DFT results

Calculations on LuScTa$_2$O$_8$ (No. 3) with r2SCAN yield a calculated electronic band gap of 4.6 eV.
Calculations on Hf$_2$GeSiO$_8$ (No. 82) with PBEsol yield an electron effective mass of 1.19 m_0.
Calculations on LuGa2AlO6 (R3) with PBE yield a lattice constant a of 5.135 Å, a unit cell dimension c of 13.78 Å, a mass per unit volume of 6.923 g/cm³ and a mean NN distance of 1.950 Å.
Calculations on In$_2$Ga$_3$AlSb$_6$ (No. 156) with SevenNet-l3i5 (machine-learned potential) yield a lowest zone-center optical phonon frequency (negative if imaginary) of 21.12 cm^-1.
With SevenNet-l3i5 (machine-learned potential), we obtain for Hf$_2$TiSnO$_8$ (No. 71) (-0.75% axial strain in the [010] direction) a volume of 12 A^3/atom.
With PBEsol, we obtain for SrLaFe$_2$O$_6$ (No. 123) (+1% axial strain in the [001] direction) a volume of 11 A^3/atom.
With PBEsol, we obtain for CuCo$_2$CrO$_4$ (No. 12) ((001)-plane biaxial strain: +1%) an electronic DOS in a window of about ±0.2 eV centered on the Fermi energy of 0.253 states/eV per atom, a spin polarization near E$_F$ of 11.96 %, a highest spin magnetic moment among all atomic sites of 3.315 Bohr magnetons, a strain energy of 2.060 meV/atom and a mean in-plane stress (negative in compression) of 3.483 GPa.
Calculations on ZrHfO$_4$ (No. 5) with PBEsol yield a calculated electronic band gap of 4.7 eV.